Simulation summary

monoclinic ScAl$_3$N$_4$(010) [wurtzite (11-20)] covered by hexagonal Ti(0001) by r²SCAN+rVV10 with HSE06 band edges (remark: this method failed a lab check: a barrier's change between two metals on one substrate) => n-SBH 1.93 eV, p-SBH 3.11 eV
junction between InAs and AlAs$_{0.375}$Sb$_{0.625}$ on In$_{0.75}$Al$_{0.25}$As(001) by HSE06+SOC => conduction band discontinuity ΔE$_c$ (positive if higher in AlAs$_{0.375}$Sb$_{0.625}$) 1.14 eV, valence band discontinuity ΔE$_v$ (positive if higher in InAs) 0.0273 eV, calculated energy gap of InAs 0.316 eV, calculated energy gap of AlAs$_{0.375}$Sb$_{0.625}$ 1.48 eV
junction between PbTiO$_3$ and NaSbO$_3$ on CaTiO$_3$(001) by a dielectric-dependent hybrid+SOC (remark: this method failed a lab check: barrier for electrons) => conduction band discontinuity ΔE$_c$ (positive if higher in NaSbO$_3$) -0.654 eV
tetragonal Gd$_2$BiO$_2$(103)/cubic TiN(100) junction by r²SCAN+rVV10 => separation work 1.22 J m-2, shortest nearest-neighbor distance across the interface 2.01 Å, contact potential difference (CPD) 0.779 eV
F-43m GaP(110) on F-43m BP(110) by r²SCAN+rVV10 => separation work 1.83 J m-2, shortest nearest-neighbor distance across the interface 1.94 Å, potential step due to the interface dipole -0.712 eV
Fm-3m Al(100) on Fm-3m K2S(111), fit 2 by r²SCAN+rVV10 (remark: this method failed a lab check: work of separation) => separation work 0.264 J m-2
rhombohedral NaErS$_2$(10$\bar{1}$4)/cubic LiF(100) heterojunction by r²SCAN+rVV10 with HSE06 band edges (remark: 4f levels left out) => valence band discontinuity ΔE$_v$ (positive if higher in NaErS$_2$) 4.85 eV, conduction band discontinuity ΔE$_c$ (positive if higher in NaErS$_2$) -3.86 eV
cubic Ge(111)/rhombohedral Al$_2$O$_3$(0001) junction by r²SCAN+rVV10 => separation work 0.788 J m-2, shortest nearest-neighbor distance across the interface 1.99 Å, potential step due to the interface dipole 1.17 eV
Fm-3m BaF2(111) on P63/mmc BaAgSb(0001) by r²SCAN+rVV10 with HSE06 band edges => valence band discontinuity ΔE$_v$ (positive if higher in BaF$_2$) -8.06 eV, conduction band discontinuity ΔE$_c$ (positive if higher in BaF$_2$) 0.417 eV
cubic Sr$_3$Mo$_4$O$_{12}$ (No. 229) by r2SCAN => bulk modulus B$_0$ 198 GPa
orthorhombic Li$_3$PO$_4$(110)/orthorhombic MgSiN$_2$(120) heterojunction, fit 2 by r²SCAN+rVV10 with HSE06 band edges => valence band discontinuity ΔE$_v$ (positive if higher in Li$_3$PO$_4$) -2.17 eV, conduction band discontinuity ΔE$_c$ (positive if higher in Li$_3$PO$_4$) 0.209 eV
tetragonal MgF$_2$(100)/rhombohedral RbNdO$_2$(10$\bar{1}$4) junction by r²SCAN+rVV10 => separation work 0.445 J m-2, shortest nearest-neighbor distance across the interface 1.95 Å, potential step due to the interface dipole 1.77 eV